Calculated properties

Calculations on the reaction Ru(tmm)(CO)3 → Ru(tmm)(CO)2* + CO (Ru(tmm)(CO)3 = tricarbonyl(trimethylenemethane)ruthenium) on amorphous HfO2 film surface with an areal OH density of 6.7/nm² (1.19 nm² supercell) with r²SCAN+rVV10 (remark: one patch of a glass that a learned potential made) yield a length of the new Ru-O bond in the product of 2.25 Å.